Simulation summary

wurtzite GaN (P63mc, No. 186), complex of a native Ga interstitial and a B atom occupying a Ga lattice site (Ga_i–B_Ga) | r²SCAN (remark: B_Ga–Ga_i(+3) has rearranged away from the named sites) | binding energy (positive if they attract) (B_Ga(0) + Ga_i(+3) → B_Ga–Ga_i(+3)) 3.17 eV
LiSi2N3 (Cmc21, No. 36), native Si interstitial (Si_i) | r²SCAN with HSE06 band edges | unpaired electrons (charge +4) 0.00 | unpaired electrons (charge +3) 1 | unpaired electrons (charge +2) 0.00 | unpaired electrons (charge +1) 1 | unpaired electrons (charge 0) 0.00 | unpaired electrons (charge -1) 1
cubic Y2O3 (Ia-3, No. 206), complex of a Si atom occupying an Y lattice site and a Si atom occupying an Y lattice site (Si_Y–Si_Y) | HSE06 (remark: the host may rearrange around Si_Y–Si_Y(0)) | binding energy (positive if they attract) (Si_Y(-1) + Si_Y(+1) → Si_Y–Si_Y(0)) 1.08 eV
defect chalcopyrite ZnAl2Se4, N atom occupying a Se lattice site (N_Se) | r²SCAN with HSE06 band edges | transition level above valence band (+1/0) 0.07 eV | transition level below conduction band (+1/0) 3.23 eV | transition level above valence band (0/-1) 0.85 eV | transition level below conduction band (0/-1) 2.45 eV
Sc2Rh5GaB2(210) surface (P4/mbm, No. 127), top layer Sc, then Sc and Rh3Ga | r²SCAN | work function 4.07 eV
LaI3 (Cmcm), (021) surface, ending in I over La | r²SCAN+rVV10 | computed gap at face 2.16 eV
Li2HPO3·H2O (P21/c), interstitial Li, in equilibrium with the phases into which the crystal would decompose | r²SCAN+rVV10 with HSE06 band edges (remark: further charges may be stable) | formation energy with Fermi level at valence band top (charge +1) -2.48 eV
Li7NbO6(11-23) surface (R3, No. 146), top layer Li, then 2 Li, from the bulk band edges | r²SCAN | ionization potential 5.05 eV
La3AsO3(100) surface (C2/m, No. 12), top layer O, then La | r²SCAN | outer atoms move out from slab middle (O) -0.05 Å
BaYAuTeSe2 (Cmcm), (130) surface, ending in Au over Ba, from the bulk band edges | r²SCAN+rVV10 | electron affinity 2.70 eV
Ca5Si2N6 (C2/m, No. 12), neutral N vacancy (V_N), N-rich chemical potentials, position 4i, (x, y, z) = (0.36, 0, 0.07) | r²SCAN | unrelaxed formation energy 4.41 eV | change of net moment 1 μB
ordered Hf0.5Zr0.5O2 (Pc, No. 7), complex of a W atom occupying a Hf lattice site and a Sc atom occupying a Hf lattice site (W_Hf–Sc_Hf), ordered arrangement of the alloy atoms | r²SCAN (remark: some electrons of Sc_Hf–W_Hf(-4) may be the host's own; some electrons of W_Hf(-3) may be the host's own) | binding energy (positive if they attract) (Sc_Hf(-1) + W_Hf(-3) → Sc_Hf–W_Hf(-4)) -0.27 eV